Computed values

Sc3AlN4 [Cmmm]
functional: DFT-PBEsol
E_f: -1.83 eV atom⁻¹

Ni2GaAl [P63/mmc]
functional: DFT-PBEsol
E_f: -0.50 eV atom⁻¹

HfTiLi [P4/nmm]
functional: vdW-DF-cx
remark: doubtful: it includes the strain energy of another functional's geometry
E_f: 0.20 eV atom⁻¹

TaNiP [P-6m2]
functional: DFT (LDA)
E_f: -0.83 eV atom⁻¹

Ti2S2SeTe [P3m1]
functional: DFT (LDA)
E_f: -1.21 eV atom⁻¹

NbOsSb [F-43m]
functional: PET-OMat-S (machine-learned potential)
E_f: -0.26 eV atom⁻¹

In2HfO5 [Cmcm]
functional: r²SCAN+D3(BJ)-ATM
E_f: -2.53 eV atom⁻¹

Ga2SbSe4 [I4/m]
functional: SCAN
remark: doubtful: it includes the strain energy of another functional's geometry
E_f: -0.38 eV atom⁻¹

ZrAu2Al [Fm-3m]
functional: PET-OMAD-S (machine-learned potential)
E_f: -0.58 eV atom⁻¹

IrCuZnGa [I-4m2]
functional: r²SCAN+SOC
E_f: -0.25 eV atom⁻¹

HgMg4STe4 [R3m]
functional: DFT-r2SCAN
E_f: -0.96 eV atom⁻¹

CaPb3Ga4O10 [P1]
functional: MACE-MPA-0+D3(BJ) (machine-learned potential)
E_f: -1.88 eV atom⁻¹

Cd5S2Te3 [I-4m2]
functional: DFT-r2SCAN
E_f: -0.64 eV atom⁻¹

WMoRhCu [Pmmm]
functional: DFT (LDA)
E_f: 0.09 eV atom⁻¹

InYCu4 [F-43m]
functional: DFT-r2SCAN
E_f: -0.31 eV atom⁻¹

LiCuS [F-43m]
functional: DFT-PBEsol
E_f: -0.76 eV atom⁻¹

Ge5Si [P21]
functional: DFT-r2SCAN
E_f: 0.20 eV atom⁻¹

LiFeF6 [R-3]
functional: DFT-PBEsol
E_f: -2.13 eV atom⁻¹

Pb2CuO4 [I4/mmm]
functional: DFT-r2SCAN
E_f: -0.83 eV atom⁻¹

delafossite silver aluminate [R-3m]
functional: PBEsol+D3(BJ)
remark: doubtful: it includes the strain energy of another functional's geometry
E_f: -2.07 eV atom⁻¹

Ti2C [Pbcn]
functional: DFT-PBEsol
E_f: -0.67 eV atom⁻¹

Pd2AuCu [P4/mmm]
functional: DFT-HSE06
remark: doubtful: it includes the strain energy of another functional's geometry
E_f: -0.16 eV atom⁻¹

HfPt2Zn [P4/mmm]
functional: DFT-r2SCAN
E_f: -0.79 eV atom⁻¹

Sn2PtS3Se3 [P3m1]
functional: rVV10
E_f: -0.38 eV atom⁻¹

AgCuZnSiTe4 [I-4]
functional: DFT-HSE06
remark: doubtful: it includes the strain energy of another functional's geometry
E_f: -0.28 eV atom⁻¹

In2GaAlSb2As2 [P1]
functional: DFT (LDA)
remark: doubtful: it includes the strain energy of another functional's geometry
E_f: -0.19 eV atom⁻¹

NiAu2 [I4/mmm]
functional: DFT-r2SCAN
E_f: 0.08 eV atom⁻¹

In4GaP2Sb3 [R3m]
functional: DFT-r2SCAN
E_f: -0.25 eV atom⁻¹

CaSF6 [C2]
functional: DFT-PBEsol
E_f: -2.43 eV atom⁻¹

KLaCs2I6 [R3]
functional: PBEsol+D3(BJ)
remark: doubtful: it includes the strain energy of another functional's geometry
E_f: -1.85 eV atom⁻¹

LaZr2Ga2 [I4/mmm]
functional: DFT-r2SCAN
E_f: -0.49 eV atom⁻¹

LaAu4ZnIn [I-4m2]
functional: DFT-PBEsol
E_f: -0.54 eV atom⁻¹